Simulation summary

Calculations on Cu5V12O30 (C2/m) with DFT-r2SCAN yield a mean atomic volume of 11.3 Å^3/atom.